Computed values

Crystal & Symmetry & Case & Functional & Remark & Result \\
\hline
triclinic ordered W$_{0.5}$Mo$_{0.5}$S$_{1.5}$Se$_{0.5}$ & #2 & - & HSE06+D3(BJ) & - & calculated largest eigenvalue gap in the neighborhood of the Fermi level 1.159 eV; calculated HOMO-LUMO energy gap ΔE$_{HL}$ 1.159 eV \\
monoclinic ordered Cd$_{0.625}$Zn$_{0.375}$S$_{0.875}$Te$_{0.125}$ & #8 & neutral Cd-site vacancy (site 2 of 3), simulation box of 32 atoms & r²SCAN & doubtful: the moment doesn't fit the electron count, so bands are partly filled on this k-mesh & cell spin magnetic moment 1.827 μ_B; highest spin moment of any atom 0.356 μ_B \\
tetragonal perovskite SrHfO$_{3}$ & - & Ta atom occupying a Sr lattice site, 1-in-8 replacement & GGA-PBEsol & - & energy of substitution 7.34 eV \\
orthorhombic ordered In$_{0.25}$Ga$_{0.75}$P$_{0.5}$As$_{0.5}$ & #25 & Pb atom occupying an In lattice site (next to 2 As and 2 P), 1-in-4 replacement & r²SCAN & - & lattice parameter a 4.019 Å; b-axis lattice constant 8.043 Å; lattice parameter c 11.44 Å; avg. dopant–NN distance (4 neighbors) 2.712 Å; volume change per atom 1.534 % \\
monoclinic Rb$_{4}$Na$_{2}$BiAs & #12 & - & r²SCAN & - & enthalpy of formation -0.48 eV per atom \\
monoclinic V$_{10}$Mn(100) surface & #12 & 20.6 Å thick layer & GGA-PBEsol & - & work function φ 3.92 eV \\
NiSbO2 & C2221 & (001) surface, 9.8 Å film & PBEsol+DMFT & - & calculated band gap 0.94 eV \\
rhombohedral YScAsSe & #160 & neutral Sc-site vacancy, simulation box of 28 atoms & r²SCAN & - & average displacement of first-nearest-neighbor atoms away from the defect site 0.054 Å; displacement d$_{max}$ of the most displaced host atom 0.134 Å \\
cubic PtSe & #225 & - & LAK & - & atomic volume 18.9 Å3/atom \\
L12 TaCo3 & Pm-3m & Sb substituting for Ta, 1 in 8 & PET-OMAD-S (machine-learned potential) & - & energy of substitution 1.43 eV \\
orthorhombic MoPt$_{2}$(001) surface & #71 & 16.5 Å thick layer & GGA-PBEsol & - & electronic density of states near the Fermi level (within about 0.2 eV) 0.775 states/eV per atom \\
monoclinic ordered In$_{0.8}$Ga$_{0.2}$P$_{0.2}$As$_{0.8}$ & #8 & - & SG4 & - & enthalpy of formation -0.16 eV per atom \\
orthorhombic BaIr$_{2}$In$_{5}$(100) surface & #71 & 4.3 Å thick layer & HSE & - & work function φ 3.15 eV \\
RhCoNiAl & I-4m2 & neutral Ni-on-Al antisite, 32-atom cell & r²SCAN & - & average displacement of first-nearest-neighbor atoms away from the defect site -0.037 Å; displacement d$_{max}$ of the most displaced host atom 0.085 Å \\
Ti4NiPt & P4/mmm & - & HSE12s & - & electronic density of states near the Fermi level (within about 0.4 eV) 0.540 states/eV per atom \\
monoclinic Pd$_{8}$Zn$_{2}$Sb(110) surface & #12 & 3.9 Å thick layer & HSE & doubtful: it includes the strain energy of another functional's geometry & surface energy 1.44 J m-2 \\
monoclinic CdIn$_{2}$S$_{2}$Se$_{2}$ & #5 & neutral Cd-site vacancy, simulation box of 35 atoms & r2SCAN+D3(BJ) & - & cell spin magnetic moment 2 μ_B; highest spin moment of any atom 0.400 μ_B \\
trigonal ordered Hf$_{0.25}$Zr$_{0.75}$Sb$_{0.5}$P$_{0.5}$ & #156 & - & r²SCAN & - & lattice parameter a 3.836 Å; lattice parameter c 13.25 Å \\
cubic Sc$_{2}$ZnGa(110) surface & #225 & 11.7 Å thick layer & r²SCAN & - & work function φ 3.99 eV \\
hexagonal YPd$_{2}$Al & #194 & neutral Al on the Y site, simulation box of 32 atoms & rMS-RPBEl & - & electronic density of states near the Fermi level (within about 0.4 eV) 0.510 states/eV per atom \\
WC-type NbN & - & Fe atom occupying a Nb lattice site, 1-in-18 replacement & GGA-PBEsol & - & energy of substitution 2.82 eV \\
tetragonal Mo$_{2}$IrCo & #123 & - & PET-OMat-S (machine-learned potential) & without LO-TO splitting & highest optical phonon frequency at Γ 254 cm⁻¹ \\
Nb4Ru5Ir & P-1 & - & PET-OMAD-S (machine-learned potential) & - & G$_{VRH}$ 96.72 GPa; E$_{Hill}$ 257.1 GPa; ν (Hill average) 0.329; longitudinal sound velocity v$_{l}$ (polycrystalline) 5.691 km/s; transverse acoustic velocity v$_{T}$ in polycrystalline form 2.873 km/s; θ$_{D}$ from elastic constants 387.6 K \\
tetragonal Rb$_{2}$NiBr$_{4}$Cl$_{2}$ & #139 & Pt atom occupying a Ni lattice site, 1-in-4 replacement & GGA-PBEsol & - & energy of substitution -0.62 eV \\